First-principles data

* aluminum nitride (AlN), defect pair of an Y dopant on an Al site and a Li dopant on an Al site (Y$_\text{Al}$–Li$_\text{Al}$), charge -1, spin 1/2, about Cs symmetry, nucleus: N with 2 Al at 1.84 Å, 1 Y at 2.16 Å and 1 Li at 2.18 Å, with the most spin: HSE ¹⁴N isotropic hyperfine coupling constant 25.9 MHz, axial part b of the ¹⁴N hyperfine interaction (A∥ = a$_{iso}$ + 2b) 33.0 MHz, ¹⁴N nuclear quadrupole coupling constant 5.84 MHz, EFG asymmetry parameter η 0.29, Voronoi spin population of the atom 0.720 electrons, local s-channel spin population (PAW-sphere projection) 0.018 electrons